First-principles data

1. La₄FeOsRh₂Si₈ in #8: DFT-r2SCAN mean distance from Fe to its 4 nearest neighbours 2.332 Å, mean distance from Os to its 4 nearest neighbours 2.413 Å